Simulation summary

- PtTe16S7O56 (No. 6): r2SCAN+rVV10 volumetric mass density 4.87 g/cc, crystal binding energy relative to isolated atoms 3.98 eV atom⁻¹
- CaCu5-type ThFe5: r2SCAN volumetric mass density 9.27 g/cc, energy relative to competing phases 17 meV atom⁻¹, crystal binding energy relative to isolated atoms 4.86 eV atom⁻¹, electronic density of states at the Fermi level N(EF) 0.70 per eV per atom
- Cs2ZnO2 (Ibam): r2SCAN+rVV10 volumetric mass density 5.54 g/cc, energy relative to competing phases 24 meV atom⁻¹, crystal binding energy relative to isolated atoms 3.26 eV atom⁻¹
- KIrGe (No. 129): r2SCAN+rVV10 volumetric mass density 7.16 g/cc, crystal binding energy relative to isolated atoms 4.23 eV atom⁻¹, electronic density of states at the Fermi level N(EF) 0.333 per eV per atom
- Ti8C2N5 (No. 71): PBEsol volumetric mass density 5.26 g/cc, energy relative to competing phases 7 meV atom⁻¹, electronic density of states at the Fermi level N(EF) 0.33 per eV per atom
- KMgMnAs2 (No. 119): r2SCAN volumetric mass density 3.58 g/cc, energy relative to competing phases 62 meV atom⁻¹, crystal binding energy relative to isolated atoms 2.95 eV atom⁻¹, electronic density of states at the Fermi level N(EF) 0.26 per eV per atom
- Ca2Pb2Mg2WTeO12 (P1): r2SCAN+rVV10 volumetric mass density 7.18 g/cc, energy relative to competing phases 16 meV atom⁻¹, crystal binding energy relative to isolated atoms 5.34 eV atom⁻¹
- LiFeIr3Al (P-6): r2SCAN volumetric mass density 13.75 g/cc, energy relative to competing phases 189 meV atom⁻¹, crystal binding energy relative to isolated atoms 5.54 eV atom⁻¹, electronic density of states at the Fermi level N(EF) 0.48 per eV per atom